Simulation summary

reaction TaH3Cp2(g) + 2 SiH4(g) → TaSi2(s) + 5 C2H2(g) + 11/2 H2(g) by r2SCAN+rVV10//rev-vdW-DF2 (remark: this method missed its lab check, putting depositions too far uphill) -> electronic contribution to the reaction energy 10.60 eV, reaction free energy at 200 °C with each gas at 1 bar 4.82 eV, reaction free energy at 300 °C with each gas at 1 bar 3.75 eV, reaction free energy at 400 °C with each gas at 1 bar 2.66 eV
SiCl3CH3 on the (0001) surface of cobalt by detailed balance with unit sticking on r2SCAN+rVV10//rev-vdW-DF2 (remark: the same calculation in rev-vdW-DF2 missed its lab check on binding energies) -> desorption rate constant at 200 °C, log10(k/s⁻¹) 10.2, desorption rate constant at 300 °C, log10(k/s⁻¹) 11.1, desorption rate constant at 400 °C, log10(k/s⁻¹) 11.8
a single Ti adatom at a B step (with a triangular microfacet) of Au(111) by GGA-PBEsol (remark: the adatom is metastable, as it's lower once it enters or rearranges the surface) -> E(step foot) − E(terrace) -1.054 eV
dehydrated a-SiO2 surface carrying free OH groups (1.4 per nm²) alongside strained, exposed Si atoms, surface O atom (bonded to Si, and to Si of the adsorbate; 0.9 Å below the adsorbate-free surface's top heavy atom) beside reacted SiH3(NMe2) (split into C2H8NSi (on O) and H (on Si)), surface coverage 0.69 nm⁻² by HSE06 ΔSCF on r2SCAN+rVV10 geometries (remark: its lab check passed, but had no case like this; one small patch, and a learned potential made the glass; the surface is metastable, as it has a lower form; other products may be lower) -> BE(O 1s) relative to E_vac of the surface prior to adsorption (single-line experimental calibration) 537.84 eV, XPS chemical shift of O 1s from the substrate component -0.32 eV